DFT results

compound & symmetry & system & method & result \\
\hline
Al13 Cd1 Co2 & Amm2 & +0.5% biaxial strain parallel to (001) & DFT-PBE & lattice constant a 8.591 Å; lattice constant b 5.308 Å; lattice constant c 11.65 Å; density 3.631 g/cm³; mean distance to the nearest neighbour 2.547 Å; shortest distance from Co to its first shell of neighbours 2.423 Å \\
ordered Sr0.5Ca0.5WS3 & P4/mmm & - & DFT-PBEsol & lattice constant a 4.700 Å; lattice constant c 9.372 Å; density 5.516 g/cm³; mean distance to the nearest neighbour 2.518 Å \\